Calculated properties

Pm-3m K3OI(100) on Pnma BaCO3(101)
functional: r2SCAN+rVV10
work of separation W_sep: 1.10 J/m2
shortest interfacial contact distance: 2.38 Å
dipole-induced potential shift at the interface: -0.665 eV

molybdenum monocarbide (10-10)/magnesium metagermanate (110) stack
functional: r2SCAN+rVV10
remark: this method failed a lab check: work of separation
work of separation W_sep: 0.773 J/m2

Fm-3m ZrN(100) on I-4 BAsO4(100)
functional: r2SCAN+rVV10
remark: this method failed a lab check: work of separation
work of separation W_sep: 2.91 J/m2

Fm-3m Ca(111) on R-3m RbSmS2(10-14)
functional: r2SCAN+rVV10
remark: this method failed a lab check: work of separation
work of separation W_sep: 0.584 J/m2

titanium aluminide (110)/ruthenium diboride (110) stack
functional: r2SCAN+rVV10
work of separation W_sep: 3.75 J/m2
shortest interfacial contact distance: 2.19 Å
Φ(TiAl) − Φ(RuB2): -1.26 eV

cesium(110)/gold(111) stack, fit 3
functional: r2SCAN+rVV10
work of separation W_sep: 1.14 J/m2
shortest interfacial contact distance: 3.31 Å
Φ(Cs) − Φ(Au): -3.10 eV

Pm-3m ScPt3(110) on F-43m BP(110)
functional: r2SCAN+rVV10
remark: this method failed a lab check: work of separation
work of separation W_sep: 3.36 J/m2

I4mm BaSrTi2O6(110) [perovskite (100)] on Pbca ZnSb(100)
functional: r2SCAN+rVV10
work of separation W_sep: 0.439 J/m2
shortest interfacial contact distance: 1.99 Å
dipole-induced potential shift at the interface: -0.804 eV

Cu3Au(110)/cubic gallium nitride (110) stack
functional: r2SCAN+rVV10
remark: this method failed a lab check: work of separation
work of separation W_sep: 1.88 J/m2

Ca4As2O(101)/magnesium antimonide (01-11) stack, fit 2
functional: r2SCAN+rVV10
work of separation W_sep: 1.05 J/m2
shortest interfacial contact distance: 1.94 Å
dipole-induced potential shift at the interface: -1.75 eV

calcium dialuminate (100)/barium aluminate (10-10) stack, fit 2
functional: r2SCAN+rVV10
work of separation W_sep: 2.19 J/m2
shortest interfacial contact distance: 1.74 Å
dipole-induced potential shift at the interface: -0.632 eV

Fm-3m Co2MnAl(110) on Fm-3m Ca(110), fit 4
functional: r2SCAN+rVV10
work of separation W_sep: 2.07 J/m2
shortest interfacial contact distance: 2.65 Å
Φ(Co2MnAl) − Φ(Ca): 1.95 eV